First-principles data

## B2NP [R3m], (11-20) surface, 8.7 Å film
r²SCAN results
remark: doubtful: it includes the strain energy of another functional's geometry
surface energy: 0.48 J/m²

## PtPdSi2 [Pmn21], (100) surface, 5.3 Å film
PET-MAD-S 1.6 (machine-learned potential) results
surface energy: 1.51 J/m²

## fluorite-type PtSn2 [Fm-3m], (111) surface plane, 7.6 Å thick film
LDA results
surface energy: 0.71 J/m²

## NaO3Br [P213], (001) surface, 10.0 Å film
PBE results
remark: doubtful: it includes the strain energy of another functional's geometry
surface energy: 0.23 J/m²

## ordered W0.4Mo0.6 [C2/m], (100) surface plane, 12.8 Å thick film
PET-OMat-S (machine-learned potential) results
surface energy: 2.98 J/m²

## SrFCl [P63/mmc], (11-20) surface plane, 4.1 Å thick film
PBEsol results
surface energy: 0.43 J/m²

## Ta5NbC3N3 [Amm2], (010) surface plane, 9.1 Å thick film
r²SCAN results
surface energy: 3.37 J/m²

## L12 Mg3Sn, (111) surface plane, 5.1 Å thick film
revPBE+D3(BJ) results
remark: doubtful: it includes the strain energy of another functional's geometry
surface energy: 0.97 J/m²

## ordered Cd0.5Zn0.5Se [P3m1], (11-20) surface plane, 8.3 Å thick film
PBEsol results
surface energy: 0.28 J/m²

## TaW [P2/m], (010) surface, 6.8 Å film
PET-OMat-S (machine-learned potential) results
surface energy: 2.74 J/m²

## Pd3CuSn4 [P-3m1], (10-10) surface plane, 10.7 Å thick film
r2SCAN+D3(BJ)-ATM results
surface energy: 1.17 J/m²

## alpha-cristobalite SiO2, (100) surface plane, 7.6 Å thick film
optB86b-vdW results
remark: doubtful: it includes the strain energy of another functional's geometry
surface energy: 0.56 J/m²
lab value: SiO2 (amorphous, fused silica): mean surface energy = 0.3 J/m² (approximate, solid-vapour)